First-principles data

At the ensemble Monte Carlo (on r2SCAN's valleys corrected by HSE06) level, AgZnGaS3 (Cm) shows an electron v_avg from x = 0 to 50 nm under an applied field of 20 kV/cm of 0.77 10⁷ cm/s and an electron drift velocity v_d at E = 20 kV/cm of 0.941 10⁷ cm/s.
At the HSE06, of the electrons alone, at long wavelengths level, Sr6CeO8 (Fm-3m) shows a birefringence of 0.000 and a refractive index n of 1.807.
At the DFT-r2SCAN level, Hf3BeN (Cmcm) shows a bulk modulus of 159 GPa.
According to DFT-r2SCAN, the ordered Hf0.5Zr0.5W2 (210) surface (F-43m) has a γ_surf of 3.34 J m⁻².